At the PBEsol ΔSCF on r2SCAN geometries level, the Sr–C complex (Sr_Hf–C_O) in baddeleyite-type HfO₂ (charge +2, on the O site with 3 Hf at 2.04 to 2.14 Å, atom: O with 1 C at 1.30 Å, 2 Hf at 2.17 to 2.41 Å and 1 Sr at 2.36 Å, 1.3 Å from the defect) (remark: such values missed their lab check) shows an O 1s BE shift referenced to the same crystallographic site in the pristine host of 3.14 eV and an O 1s core-level binding energy shift relative to the average over O sites in the perfect crystal of 2.90 eV.